1. w-AlN, B–S defect pair (BAl–SN), charge 0, spin 1/2, about Cs symmetry, nucleus: Al with 4 N at 1.90 to 1.97 Å, 3.24 Å from the atom with the most spin: HSE (remark: this charge is never the stable one) quadrupole coupling eQVzz/h of ²⁷Al 3.17 MHz, field-gradient asymmetry η 0.61, net spin on the atom (in its Voronoi cell) 0.025 electrons, net s spin on the atom (in its PAW sphere) 0.010 electrons, net p spin on the atom (in its PAW sphere) 0.008 electrons
2. α-Al2O3 [No. 167], Mn atom occupying an Al lattice site (MnAl), charge 0, spin 2, about C1 symmetry, nucleus: Al with 6 O at 1.85 to 1.97 Å, 2.81 Å from the atom with the most spin: HSE (remark: the sign means little, as η is near 1) quadrupole coupling eQVzz/h of ²⁷Al 1.82 MHz, field-gradient asymmetry η 0.93